DFT results

SbSeU [P4/nmm], 121Sb Mössbauer parameters by r2SCAN+rVV10 → Sb isomer shift relative to InSb -0.69 mm/s, antimony nuclear quadrupole coupling e²Qq 16.61 mm/s, electric field gradient Vzz at Sb -37.9 ×10²¹ V/m², EFG asymmetry parameter η at the Sb site 0.00
Ag3FrK2Sb2 [R-3m], 121Sb Mössbauer parameters by r2SCAN+rVV10 → Sb isomer shift relative to InSb 0.86 mm/s, antimony nuclear quadrupole coupling e²Qq -2.76 mm/s, electric field gradient Vzz at Sb 6.28 ×10²¹ V/m², EFG asymmetry parameter η at the Sb site 0.00
Cu2Sb3 [R-3c], 121Sb Mössbauer parameters by r2SCAN → Sb isomer shift relative to InSb -2.19 mm/s, antimony nuclear quadrupole coupling e²Qq -5.73 mm/s, electric field gradient Vzz at Sb 13.1 ×10²¹ V/m², EFG asymmetry parameter η at the Sb site 0.88
ordered AlSb0.125As0.875 [F-43m], 121Sb Mössbauer parameters by r2SCAN → Sb isomer shift relative to InSb 1.79 mm/s, antimony nuclear quadrupole coupling e²Qq 0.00 mm/s
Al4Ni13O28Sb2Si2 [C2/m], 121Sb Mössbauer parameters by r2SCAN → Sb isomer shift relative to InSb 6.91 mm/s, antimony nuclear quadrupole coupling e²Qq 2.79 mm/s, electric field gradient Vzz at Sb -6.36 ×10²¹ V/m², EFG asymmetry parameter η at the Sb site 0.87
half-Heusler IrSbZr, 121Sb Mössbauer parameters by r2SCAN → Sb isomer shift relative to InSb 2.61 mm/s, antimony nuclear quadrupole coupling e²Qq 0.00 mm/s
La5S4Sb [I4/mmm], 121Sb Mössbauer parameters by r2SCAN+rVV10 → Sb isomer shift relative to InSb 0.87 mm/s, antimony nuclear quadrupole coupling e²Qq -1.95 mm/s, electric field gradient Vzz at Sb 4.45 ×10²¹ V/m², EFG asymmetry parameter η at the Sb site 0.00
Ba4GeSb [Pnma], 121Sb Mössbauer spectrum by r2SCAN → Sb isomer shift relative to InSb 1.11 mm/s, antimony nuclear quadrupole coupling e²Qq 1.65 mm/s, electric field gradient Vzz at Sb -3.76 ×10²¹ V/m², EFG asymmetry parameter η at the Sb site 0.83
MgO6PtSb [P-31c], 121Sb Mössbauer parameters by r2SCAN → Sb isomer shift relative to InSb 6.87 mm/s, antimony nuclear quadrupole coupling e²Qq -3.30 mm/s, electric field gradient Vzz at Sb 7.53 ×10²¹ V/m², EFG asymmetry parameter η at the Sb site 0.00
AuBi2Sb2 [C2/m], 121Sb Mössbauer parameters by r2SCAN+rVV10 → Sb isomer shift relative to InSb -2.34 mm/s, antimony nuclear quadrupole coupling e²Qq 2.81 mm/s, electric field gradient Vzz at Sb -6.40 ×10²¹ V/m², EFG asymmetry parameter η at the Sb site 0.18
IrNa4O6Sb [C2], 121Sb Mössbauer parameters by r2SCAN → Sb isomer shift relative to InSb 5.63 mm/s, antimony nuclear quadrupole coupling e²Qq -2.30 mm/s, electric field gradient Vzz at Sb 5.25 ×10²¹ V/m², EFG asymmetry parameter η at the Sb site 0.29
USb [Pm-3m], 121Sb Mössbauer spectrum by r2SCAN+rVV10 → Sb isomer shift relative to InSb 1.08 mm/s, antimony nuclear quadrupole coupling e²Qq 0.00 mm/s
GeHf3Sb2Zr3 [P-62m], 121Sb Mössbauer parameters by r2SCAN → Sb isomer shift relative to InSb 2.46 mm/s, antimony nuclear quadrupole coupling e²Qq -0.50 mm/s, electric field gradient Vzz at Sb 1.15 ×10²¹ V/m², EFG asymmetry parameter η at the Sb site 0.00
Br2Cs7H2Sb [Imm2], 121Sb Mössbauer parameters by r2SCAN+rVV10 → Sb isomer shift relative to InSb 0.36 mm/s, antimony nuclear quadrupole coupling e²Qq -1.34 mm/s, electric field gradient Vzz at Sb 3.06 ×10²¹ V/m², EFG asymmetry parameter η at the Sb site 0.19
Cd2O6Rb3Sb [C2/m], 121Sb Mössbauer parameters by r2SCAN → Sb isomer shift relative to InSb 7.18 mm/s, antimony nuclear quadrupole coupling e²Qq -1.10 mm/s, electric field gradient Vzz at Sb 2.52 ×10²¹ V/m², EFG asymmetry parameter η at the Sb site 0.06
ordered In0.25Ga0.75Sb [P-43m], 121Sb Mössbauer parameters by r2SCAN+rVV10 → Sb isomer shift relative to InSb 0.63 mm/s, antimony nuclear quadrupole coupling e²Qq 1.85 mm/s, electric field gradient Vzz at Sb -4.22 ×10²¹ V/m², EFG asymmetry parameter η at the Sb site 0.00
Ba8Pt2RhSb [P2/m], 121Sb Mössbauer parameters by r2SCAN → Sb isomer shift relative to InSb 0.55 mm/s, antimony nuclear quadrupole coupling e²Qq 4.56 mm/s, electric field gradient Vzz at Sb 10.4 ×10²¹ V/m², EFG asymmetry parameter η at the Sb site 0.99
Fe2O24P6SbV3 [P1], 121Sb Mössbauer parameters by r2SCAN → Sb isomer shift relative to InSb 9.40 mm/s, antimony nuclear quadrupole coupling e²Qq -1.00 mm/s, electric field gradient Vzz at Sb 2.29 ×10²¹ V/m², EFG asymmetry parameter η at the Sb site 0.66
CdPSb [C2], 121Sb Mössbauer parameters by r2SCAN+rVV10 → Sb isomer shift relative to InSb -1.22 mm/s, antimony nuclear quadrupole coupling e²Qq 10.52 mm/s, electric field gradient Vzz at Sb -24.0 ×10²¹ V/m², EFG asymmetry parameter η at the Sb site 0.84
AsLa4S2Sb [P2/m], 121Sb Mössbauer parameters by r2SCAN+rVV10 → Sb isomer shift relative to InSb 1.13 mm/s, antimony nuclear quadrupole coupling e²Qq -0.75 mm/s, electric field gradient Vzz at Sb 1.72 ×10²¹ V/m², EFG asymmetry parameter η at the Sb site 0.60
Ag2BiCaSb [P4/nmm], 121Sb Mössbauer parameters by r2SCAN+rVV10 → Sb isomer shift relative to InSb 1.51 mm/s, antimony nuclear quadrupole coupling e²Qq -3.26 mm/s, electric field gradient Vzz at Sb 7.43 ×10²¹ V/m², EFG asymmetry parameter η at the Sb site 0.00
BiS3Sb [C2/m], 121Sb Mössbauer parameters by r2SCAN+rVV10 → Sb isomer shift relative to InSb -4.92 mm/s, antimony nuclear quadrupole coupling e²Qq 6.39 mm/s, electric field gradient Vzz at Sb -14.6 ×10²¹ V/m², EFG asymmetry parameter η at the Sb site 0.16
Ge2SbSc6Te3 [C2/m], 121Sb Mössbauer parameters by r2SCAN → Sb isomer shift relative to InSb 1.44 mm/s, antimony nuclear quadrupole coupling e²Qq -0.51 mm/s, electric field gradient Vzz at Sb 1.17 ×10²¹ V/m², EFG asymmetry parameter η at the Sb site 0.33
Ba6I3SbSe2 [C2/m], 121Sb Mössbauer parameters by r2SCAN+rVV10 → Sb isomer shift relative to InSb 1.13 mm/s, antimony nuclear quadrupole coupling e²Qq -1.27 mm/s, electric field gradient Vzz at Sb 2.89 ×10²¹ V/m², EFG asymmetry parameter η at the Sb site 0.06
I2Li5S3Sb [Pnnm], 121Sb Mössbauer parameters by r2SCAN → Sb isomer shift relative to InSb -3.57 mm/s, antimony nuclear quadrupole coupling e²Qq 11.82 mm/s, electric field gradient Vzz at Sb -27.0 ×10²¹ V/m², EFG asymmetry parameter η at the Sb site 0.02
Fr2TlSbBr6 [Fm-3m], 121Sb Mössbauer spectrum by r2SCAN+rVV10 → Sb isomer shift relative to InSb -9.34 mm/s, antimony nuclear quadrupole coupling e²Qq 0.00 mm/s
BiHgSb [C2/m], 121Sb Mössbauer parameters by r2SCAN+rVV10 → Sb isomer shift relative to InSb -1.80 mm/s, antimony nuclear quadrupole coupling e²Qq -1.48 mm/s, electric field gradient Vzz at Sb 3.38 ×10²¹ V/m², EFG asymmetry parameter η at the Sb site 0.09
InKRb2Sb2 [Ibam], 121Sb Mössbauer parameters by r2SCAN+rVV10 → Sb isomer shift relative to InSb 0.46 mm/s, antimony nuclear quadrupole coupling e²Qq 11.53 mm/s, electric field gradient Vzz at Sb -26.3 ×10²¹ V/m², EFG asymmetry parameter η at the Sb site 0.14
MnNi14Sb [P4/mmm], 121Sb Mössbauer parameters by r2SCAN → Sb isomer shift relative to InSb 3.41 mm/s, antimony nuclear quadrupole coupling e²Qq -1.00 mm/s, electric field gradient Vzz at Sb 2.28 ×10²¹ V/m², EFG asymmetry parameter η at the Sb site 0.00
GaSb [P42/mnm], 121Sb Mössbauer spectrum by r2SCAN+rVV10 → Sb isomer shift relative to InSb 0.63 mm/s, antimony nuclear quadrupole coupling e²Qq -0.65 mm/s, electric field gradient Vzz at Sb 1.49 ×10²¹ V/m², EFG asymmetry parameter η at the Sb site 0.05
Zr5AuSb3 [P63/mcm], 121Sb Mössbauer spectrum by r2SCAN → Sb isomer shift relative to InSb 1.92 mm/s, antimony nuclear quadrupole coupling e²Qq -1.61 mm/s, electric field gradient Vzz at Sb 3.67 ×10²¹ V/m², EFG asymmetry parameter η at the Sb site 0.58
GaSbZr2 [P21/m], 121Sb Mössbauer parameters by r2SCAN → Sb isomer shift relative to InSb 2.07 mm/s, antimony nuclear quadrupole coupling e²Qq 3.65 mm/s, electric field gradient Vzz at Sb -8.32 ×10²¹ V/m², EFG asymmetry parameter η at the Sb site 0.42